First-principles data

When CdMnI<sub>4</sub> (C2/m) is calculated with r2SCAN+U+rVV10, the exfoliation energy is 12.7 meV/Å², the exfoliation energy is 65 meV/atom and the layer ionisation energy is 6.34 eV.
We ran r2SCAN meta-GGA on a neutral Y vacancy in Y5Si2Bi (I4/mcm) (site 4c at 0 0 0, Y-rich) and found that its formation energy is 1.37 eV.
When the (001) surface of Mn3Pd7 (C2/m) (ending in half a plane of Mn over Pd and Pd) is calculated with r2SCAN meta-GGA, the work function is 4.40 eV.
When an electron trapped by its own lattice distortion in W<sub>3</sub>Te<sub>2</sub>Se<sub>4</sub> (P-6m2) is calculated with r2SCAN+rVV10 (remark: no self-trapped carrier was found), the trapping energy is 0.00 eV.
When La<sub>3</sub>YO<sub>6</sub> (R-3) is calculated with r2SCAN meta-GGA, the calculated band gap is 4.32 eV.
When a Cu monovacancy (V<sub>Cu</sub>) in BaCuScS<sub>3</sub> (Cmcm) is calculated with DD-RSH-CAM (remark: further charges may be stable), the transition level above valence band (+1/-1) is 0.20 eV and the transition level below conduction band (+1/-1) is 2.05 eV.
When a random substitutional alloy of MoNbC (P-31m) is calculated with r2SCAN meta-GGA, the formation energy is -0.38 eV per atom.
When Ti on the Hf site adjacent to Mg on the Hf site (Ti<sub>Hf</sub>–Mg<sub>Hf</sub>) in HfZrO<sub>4</sub> (Pc) (atomically ordered alloy) is calculated with r2SCAN meta-GGA, the metastable transition level above valence band (0/-1) is 0.26 eV and the metastable transition level above valence band (-1/-2) is 0.37 eV.
We ran r2SCAN+rVV10 on a La<sub>2</sub>NiBi(001) slab (Pnma) (terminated by La over Bi) and found that its outer atoms move out from slab middle (La) is -0.09 Å.
When the (110) surface of Cs2HfI6 (Fm-3m) (ending in half a plane of I over Cs2HfI2, from the bulk band edges) is calculated with HSE06 hybrid DFT, the electron affinity is 3.46 eV.
We ran r2SCAN+rVV10 with HSE06 band edges on a Rb interstitial (Rb<sub>i</sub>) in Rb<sub>2</sub>Pd<sub>3</sub>Se<sub>4</sub> (Fddd) (at the allowed chemical potentials that minimize its formation energy) (remark: further charges may be stable) and found that its formation energy with Fermi level at valence band top (charge +1) is 1.62 eV.
We ran r2SCAN meta-GGA on a Nb<sub>3</sub>In(211) slab (Pm-3n) (terminated by Nb over NbIn) and found that its surface energy is 1.92 J/m².
When a neutral Si monovacancy (V<sub>Si</sub>) in Cd<sub>2</sub>GeSiAs<sub>4</sub> (I-4) (μ_Si at the Si-rich limit) is calculated with r2SCAN+rVV10 (remark: ends as As on Si's site beside a vacancy of As), the change of net moment is 0.0 μB.
When an alpha-TeO<sub>2</sub>(100) slab (P4<sub>1</sub>2<sub>1</sub>2) (terminated by Te over O) is calculated with r2SCAN meta-GGA, the surface energy is 0.47 J/m².
We ran r2SCAN meta-GGA on a self-trapped hole polaron in Mg<sub>2</sub>(BO<sub>3</sub>)F (Pnma) and found that its trapping energy is 1.24 eV, its level above valence band is 2.71 eV, its distortion energy is 1.47 eV and its hopping barrier is 0.20 eV.
We ran HSE06 hybrid DFT on a P-vacancy complex (V<sub>Ge</sub>–P<sub>Ge</sub>) in diamond-cubic Ge (remark: shallow levels aren't counted) and found that its highest stable charge is 0 e and its lowest stable charge is -3 e.
We ran HSE06 hybrid DFT on the (01-12) surface of MgSn(BO3)2 (R-3) (ending in half a plane of O over half a plane of B2O2, half a plane of O and MgSn, from the bulk band edges) and found that its electron affinity is 3.63 eV.
We ran DD-RSH-CAM on interstitial Pb in rock-salt PbSe (Fm-3m) (remark: further charges may be stable) and found that its transition level above valence band (+2/+1) is 0.53 eV, its transition level below conduction band (+2/+1) is 0.00 eV, its transition level above valence band (+1/0) is 0.53 eV and its transition level below conduction band (+1/0) is 0.00 eV.
We ran HSE06 hybrid DFT on N on the O site adjacent to N on the O site (N<sub>O</sub>–N<sub>O</sub>) in C-type Y<sub>2</sub>O<sub>3</sub> (remark: N_O–N_O(+4) may not be converged; the host may rearrange around N_O–N_O(+4); shallow levels aren't counted) and found that its highest stable charge is 4 e.
When the (001) surface of Na3In(PO4)2 (C2/m) (ending in half a plane of Na over O) is calculated with r2SCAN meta-GGA, the outer atoms move out from slab middle (Na) is -0.26 Å.
When a random substitutional alloy of CoFeMnAl (Fm-3m) is calculated with r2SCAN meta-GGA (remark: The cell didn't keep the structure that is given, since it was strained by 4%, so its values are those of a distorted form), the mean sizes of spin moments in atomic spheres (Co) is 1.34 μB, the mean sizes of spin moments in atomic spheres (Fe) is 2.64 μB, the mean sizes of spin moments in atomic spheres (Mn) is 3.19 μB and the mean sizes of spin moments in atomic spheres (Al) is 0.12 μB.
We ran r2SCAN meta-GGA on a Sr<sub>2</sub>CoN<sub>2</sub>(110) slab (I4/mmm) (terminated by Sr<sub>2</sub>CoN<sub>2</sub> over Sr<sub>2</sub>CoN<sub>2</sub>, from the bulk band edges) and found that its electron affinity is 2.92 eV.
We ran HSE06 hybrid DFT on the (10-11) surface of InSiO3 (P-31m) (ending in O over O and In, from the bulk band edges) and found that its electron affinity is 3.19 eV.
When a dilute Cu dopant in MgZr<sub>5</sub>N<sub>6</sub> (C2/m) is calculated with r2SCAN meta-GGA (remark: it replaces Mg; with a chemical potential of -1.76 eV for the replaced atom), the heat of solution from its element is 1.28 eV.
We ran r2SCAN meta-GGA on a CaP<sub>3</sub>(001) slab (P-1) (terminated by P over P and, on the other side, terminated by Ca over P) and found that its mean surface energy is 0.81 J/m² and its mean tensile surface stress averaged over directions is 1.1 N/m.
We ran r2SCAN meta-GGA on dilute B on the Ge site (B<sub>Ge</sub>) in ScGe (Cmcm) (remark: with a chemical potential of -0.61 eV for the replaced atom) and found that its heat of solution from its element is 0.68 eV.
We ran r2SCAN meta-GGA on a neutral N monovacancy (V<sub>N</sub>) in In<sub>3</sub>AlN<sub>4</sub> (Cm) (Wyckoff position 2a at (0.43, 0, 0.1), N-rich limit) and found that its formation energy is 0.62 eV.
When a BaMgInAl<sub>2</sub>(011) slab (Imm2) (terminated by Mg over In) is calculated with r2SCAN meta-GGA, the work function is 3.82 eV.
We ran r2SCAN with HSE06 band edges on antisite As on the Ga sublattice (As<sub>Ga</sub>) in Ga<sub>7</sub>AlAs<sub>8</sub> (F-43m) (site at 0 0 0, multiplicity 4, Wyckoff letter a) (remark: further charges may be stable) and found that its transition level above valence band (+2/+1) is 0.35 eV, its transition level below conduction band (+2/+1) is 1.11 eV, its transition level above valence band (+1/0) is 0.80 eV and its transition level below conduction band (+1/0) is 0.66 eV.
When an Au<sub>2</sub>P<sub>3</sub>(010) slab (C2/m) (terminated by half a layer of Au over 2 P) is calculated with r2SCAN meta-GGA, the tensile surface stress averaged over directions is 0.1 N/m.
We ran r2SCAN+U on a Sc<sub>2</sub>V<sub>2</sub>O<sub>7</sub>(100) slab (P-1) (terminated by half a layer of O over O and V, from the bulk band edges) and found that its electron affinity is 5.03 eV.
We ran r2SCAN+rVV10 with HSE06 band edges on F on the Te site (F<sub>Te</sub>) in InTe (R3m) (3a site, fractional coordinates 0, 0, 0.49, growth limit where the defect forms most readily) and found that its formation energy with Fermi level in mid gap is 1.13 eV.